Simulation summary

Crystal; Space group; System; Functional; Result
FeCo4; No. 87; (310) surface; r2SCAN; surface energy σ 2.51 J/m²
Te2O5; No. 4; -; AFQMC on cohesion (with the RPA's size correction); "E_coh (AFQMC) 3.60 eV per atom; proportion of the cohesion energy arising from correlation effects 69 %"
Ni4ZnAl3; Pmmm; -; r2SCAN; "crystallographic density D_x 6.76 g cm⁻³; energy relative to competing phases 4 meV atom⁻¹; energy of cohesion 4.43 eV per atom; total density of states (TDOS) at E_F 0.44 per eV per atom"
pyrochlore iridate Y2Ir2O7; -; -; r2SCAN; atomic volume 11.9 A^3/atom
CoIr3; I4/mmm; -; PBEsol; "maximum atomic magnetic moment μ_max 1.02 μ_B; saturation magnetization 0.00 T; spin polarization ratio at the Fermi energy (absolute value) 0.00 %; FM stabilisation energy against the most favourable competing order -4 meV per magnetic atom"
ZrTiZnN; No. 63; (001) surface; r2SCAN; vacuum work function 3.73 eV
ZrNiGe; No. 62; -; PBEsol+DMFT at 600 K with a fixed double counting, paramagnetic; "paramagnetic DMFT band gap 0.0 eV; mass enhancement m*/m from DFT+DMFT 1.17; coefficient of the T-linear electronic heat capacity per formula unit in DMFT 1.7 mJ/(mol K²); largest equal-time local moment along one axis in DMFT 1.01 μ_B; largest long-lived local moment along one axis in paramagnetic DMFT 0.04 μ_B"
MnZn2Ga; P4/mmm; -; r2SCAN; "shear modulus 56 GPa; modulus of elasticity 138 GPa"
RbCrF5; Pmc21; -; r2SCAN+U; total magnetic moment per atom 0.00 Bohr magnetons per atom
SbSiTe3; No. 148; -; r2SCAN+rVV10; "crystallographic density D_x 5.43 g cm⁻³; energy relative to competing phases -24 meV atom⁻¹; energy of cohesion 3.14 eV per atom"
Sr2CuNiN2; No. 14; double counting: following, bands: pbesol, kelvin: 600; PBEsol+DMFT at 600 K; magnetic-ion contribution to the states at the poorer edge of the DMFT gap (0 if there is no gap or a wide band sets it) 0.00 %
NaScCl4; Pbcn; -; r2SCAN+rVV10; E_f -2.39 eV per atom
SnV2O6; No. 162; (11-22) surface; r2SCAN; surface energy σ 0.77 J/m²
Y5Ru2O12; No. 12; -; r2SCAN; "crystallographic density D_x 5.60 g cm⁻³; energy relative to competing phases -27 meV atom⁻¹; energy of cohesion 6.55 eV per atom"
ThRu2Si2; No. 139; -; derived from the RPA on the volume (on r2SCAN's orbitals); thorium density in the compound from the random-phase approximation 4.49 g cm⁻³
FeZrTaO6; P42nm; (100) surface; r2SCAN+U; surface energy σ 1.24 J/m²